Calculated properties

crystal, symmetry, case, theory, remark, average electron effective mass [m₀], measured
Ga₂SiGeO₆, P31m, -, DFT-HSE06, -, 0.33, -
Pb₅GeO₈, P1̄, -, r2SCAN+rVV10, doubtful, 1.36, -
ordered Hf₀.₂₅Zr₀.₇₅S₂, P4̄m2, -, DFT-PBEsol, -, 0.24, -
ordered Ta₀.₂₅Nb₀.₇₅N, Cm, -, revTPSS, -, 0.47, -
indium(II) sulfide (InS), P6₃/mmc, at 8 GPa, PBEsol+D3(BJ), doubtful, 0.14, "InS (orthorhombic, Pnnm) at ambient pressure: electron mass 0.4 m_e"
C₁₄H₂₄Si₂, C2/m, at 1 GPa, rVV10, doubtful, 2.03, -
lutetium sesquioxide (Lu₂O₃), R3̄c, -, rSCAN, -, 0.41, -
YHCl2, P63/mmc, -, rVV10, -, 0.79, -
CH₃N₃O₂S, P1̄, -, HISS, -, 4.29, -
C₇H₅P, Pc, -, r2SCAN+D3(BJ), -, 2.16, -
wurtzite aluminium arsenide, P6₃mc, uniaxial [0001] strain of -2%, DFT-PBEsol, doubtful, 0.18, "unstrained AlAs (zincblende, F-43m): electron mass 0.35 m_e (X minimum)"
C₆H₁₁AuCl₂S₃, P2₁2₁2₁, uniaxial [001] strain of +2%, BEEF-vdW, -, 2.93, -
Li2MgGeTe4, I-4, -, DFT-r2SCAN, doubtful, 0.66, -
Sn₂SrBa₃O₆, P3̄m1, -, DFT-PBEsol, -, 0.56, -
K4CuCl5, R3m, -, DFT-r2SCAN, -, 0.66, -
VNb₂TaO₁₀, Cm, -, DFT-r2SCAN, doubtful, 0.71, -